First-principles data

| crystal | case | theory | remark | result |
|---|---|---|---|---|
| elementary step Si3H8* → SiH3SiH2SiH2* + H* on the Si termination of Mo3Si(110) at 5.9 nm⁻² I precoverage | cell cross-section 1.35 nm^2 | harmonic transition-state theory on optB88-vdW//rev-vdW-DF2 | the same calculation in rev-vdW-DF2 missed its lab check on clean surfaces' barriers; the barrier may be far too high, as the top wasn't joined to the reactant; getting through the layer probably has a higher barrier; no saddle, as the path falls straight to the products | log10 kb (s⁻¹ per site, unit coverages) at 300 °C 9.5; log10 γ (reaction probability per gas-phase collision with the surface, no blocking by the layer, 300 °C) -9.9 |
| beta-N4Si3 | vacant N site adjacent to Ge on the Si site, lowest-energy configuration for each charge state | HSE06 hybrid DFT | the supercell may bias an open shell's anisotropy; its two charges lie on unlike sites or axes; not checked against measurements | (+1/0) charge transition level above the VBM at -1.5% hydrostatic volume change 2.691 eV; (+1/0) charge transition level above the VBM at +1.5% hydrostatic volume change 2.726 eV; Fermi level above EV at which the stable charge state changes between +1 and 0, with -2% biaxial strain in the (001) plane 2.394 eV; defect level E(+1/0) − Ev in the most stable orientation, uniaxially stressed along [100] to -1% strain 2.676 eV; defect level E(+1/0) − Ev in the most stable orientation, uniaxially stressed along [100] to +1% strain 2.704 eV |
| an O vacancy with added H near the interface of HfO2 on GaN(0001) | 0.8 Å into the amorphous HfO2 from interface 1, the Ga face, (0001), of GaN against HfO2 | HSE06 hybrid DFT | one site in one model; shallow levels aren't counted; the passivant doesn't stay bonded at the defect; includes a wider rearrangement of the stack | energetically favoured charge state with EF at the top of the GaN valence band 3 e; favored charge state under n-type-limit conditions, EF = EC of GaN 1 e |
| free-standing monolayer 1H-MoS2 with a hole of one ring (three Mo and three S columns) | in a 72-atom periodic cell of the sheet | HSE06-D3(BJ) on r2SCAN+rVV10 geometries | - | largest counter-aligned local moment, magnitude within its PAW sphere 0.56 μB; largest site-projected magnetic moment, absolute value within its PAW sphere 0.58 μB; calculated gap between the filled and empty levels at Γ 0.88 eV |